DFT results

Crystal, Space group, Case, measured, Method, Remark, Formation energy [eV/atom]
rhombohedral HfZrO₄, "R3̄m, #166", -, -, vdW-DF-cx, -, -3.69
YNbO4, Cmmm, -, -, LDA, -, -3.44
tetragonal HfMoO₅, "I4mm, #107", -, -, LAK, doubtful: it includes the strain energy of another functional's geometry, -2.74
HfVNb2N4, P2/m, -, -, PET-OMat-S (machine-learned potential), -, -1.17
Hf2V2GeSi, P4mm, -, -, PBEsol, -, -0.73
rhombohedral ScGaO₃, "R32, #155", R32 order with 12% unlike pairs, -, PBEsol, -, -2.77
rhombohedral GaAlNAs, "R3m, #160", -, -, vdW-DF-cx, doubtful: it includes the strain energy of another functional's geometry, -0.21
tetragonal SrPbHf₂O₆, "P4/mmm, #123", -, -, PBEsol, -, -2.95
hexagonal LaZn₃Si₂, "P6/mmm, #191", -, -, PBEsol, -, -0.22
monoclinic RuRhAl₂, "P2/m, #10", -, -, PBE, -, -0.90
tetragonal LaScNb₂O₈, "I4̄, #82", -, -, MACE-MPA-0 (machine-learned potential), -, -3.16
monoclinic Ti₃VO₈, "Cm, #8", -, -, PBEsol, -, -2.93
monoclinic InGaPAs, "C2, #5", C2 order, -, PBE, -, -0.28
tetragonal LuPb₂AsO₆, "P4/mmm, #123", -, -, PBEsol, -, -1.64
KLaZrTiO6, P2/m, -, -, MACE-MPA-0 (machine-learned potential), -, -3.20
orthorhombic Pb₅S₄Se, "Immm, #71", -, -, PBEsol, doubtful: it includes the strain energy of another functional's geometry, -0.53
ZrSi5C6, P3m1, -, -, PET-OMAD-S (machine-learned potential), -, -0.13
hexagonal TaNbS₄, "P6̄m2, #187", -, -, rev-vdW-DF2, -, -1.30
hexagonal Co₄InTl, "P6̄m2, #187", -, -, PET-OMat-S (machine-learned potential), -, 0.46
Y3Sc2InSb6, P3m1, -, -, PBEsol, -, -0.87
trigonal Mo₃ReS₇Te, "P3m1, #156", -, -, rVV10, -, -0.73
SnZr2NbO8, P-4m2, -, -, PBEsol, -, -2.80
2H-ZnS, -, started as wurtzite, "ZnS (sphalerite, F-43m): formation enthalpy = -205 kJ/mol, or -1.0624 eV/atom", PBEsol, -, -0.91
tetragonal CuSiSb₂, "P4/mmm, #123", -, -, PBEsol, -, 0.38
rhombohedral KAlNCl, "R3m, #160", -, -, vdW-DF-cx, -, -0.31
WTiV2O8, Cmmm, -, -, r2SCAN, doubtful: it includes the strain energy of another functional's geometry, -2.71
Ni2GeO4F2, Pnma, -, -, PBEsol, -, -1.31
W2MoSi6, C2/m, -, -, r2SCAN+SOC, -, -0.35
Sr2ZrSnO6, P4/mmm, -, -, WC, doubtful: it includes the strain energy of another functional's geometry, -2.84
trigonal RuPtNiSi₆, "P3m1, #156", -, -, MACE-MPA-0 (machine-learned potential), -, -0.37
hexagonal WTiC₂, "P6̄m2, #187", -, -, PBEsol, doubtful: it includes the strain energy of another functional's geometry, -0.36
tetragonal Al₃P₂As, "I4̄m2, #119", -, -, PBE, -, -0.58